First-principles data

[HSE06] NaLiTa2O6 (R32): calculated lowest direct band-gap energy E_dir = 4.496 eV
[LDA] TiMo (Cmmm), under 4 GPa: DOS at the Fermi level = 1.020 states/eV per atom, Fermi-surface average of v_F = 5.076 10⁵ m/s
[GGA-PBE] HfTi3Al2C2 (P3m1): electronic density of states near the Fermi level (within about 0.2 eV) = 0.349 states/eV per atom
[GGA-PBE] Hf3ZrSe7Te, two-dimensional structure, both in-plane lattice constants changed by +4.8%: ionisation energy = 5.41 eV
[PET-MAD-S 1.6 (machine-learned potential)] tetragonal platinum monosulfide, (001) biaxial strain, ε = +0.75%: E_strain = 0.882 meV per atom, mean in-plane stress (negative in compression) = 1.011 GPa
[GGA-PBEsol] Li2VNbO6 (R-3), using the Li2TaNbO6 cell parameters (remark: doubtful: a control may not isolate what it is meant to, or may not be quite as described): wavenumber of the lowest-lying optical phonon at the Brillouin zone centre (negative if imaginary) = -336.0 cm^-1
[GGA-PBEsol] PdSi (P213), on the lattice of CoSi: ⟨d_NN⟩ = 2.343 Å, ⟨d⟩ from the Pd site to its 13 NNs = 2.523 Å
[GFN1-xTB (tight binding)] W6HgSiSe6 (P-6): wavenumber of the lowest-lying optical phonon at the Brillouin zone centre (negative if imaginary) = -237.1 cm^-1
[PET-MAD-S 1.6+D3(BJ) (machine-learned potential)] ordered GaSe0.875S0.125 (P3m1): enthalpy of formation = -0.70 eV per atom
[AM05] L12 trinickel silicide, (001) biaxial strain, ε = +2%: wavenumber of the lowest-lying optical phonon at the Brillouin zone centre (negative if imaginary) = 190.4 cm^-1
[r²SCAN] In2NAs (R3m), (0001) biaxial strain, ε = -2%: V/N = 20.9 A^3/atom
[LDA] ordered Ge0.125Si0.875 (Pm): calculated bandgap energy = 0.18 eV